First-principles data

## tetragonal strontium hafnate, +1.5% strain applied along the [110] axis
GLLB-SC results
remark: doubtful
harmonic mean of the directional hole effective masses: 2.361 m0

## trigonal ULi4K2O6 (P-3m1, #164)
GAM results
remark: doubtful
harmonic mean of the directional hole effective masses: 3.967 m0

## monoclinic Cd2SO4 (P2/c, #13)
r2SCAN results
harmonic mean of the directional hole effective masses: 0.545 m0

## ZrSi4C5 (P3m1)
GFN1-xTB (tight binding) results
harmonic mean of the directional hole effective masses: 1.306 m0

## SrO2 (Pnma), +0.5% biaxial strain in the (010) plane
r2SCAN results
harmonic mean of the directional hole effective masses: 1.666 m0
E(ε) − E(0): 0.200 meV per atom
direction-averaged in-plane stress σ_ip (positive for tension): 0.672 GPa

## rhombohedral RbCsBr2F4 (R-3m, #166)
LDA results
remark: doubtful: it relaxed to a cell whose proportions differ from the given one's by over 8%
harmonic mean of the directional hole effective masses: 1.725 m0
Voigt–Reuss–Hill shear modulus: 16.16 GPa
Young's modulus (Voigt–Reuss–Hill average): 42.49 GPa
C11: 54.45 GPa
C12: 26.87 GPa

## y-yttrium disilicate, -0.5% (010) biaxial strain
r2SCAN results
remark: doubtful
harmonic mean of the directional hole effective masses: 4.314 m0

## monoclinic C2HgN2Se2 (C2/m, #12), constrained to the C2HgN2S2 lattice
r2SCAN+D3(BJ) results
harmonic mean of the directional hole effective masses: 0.808 m0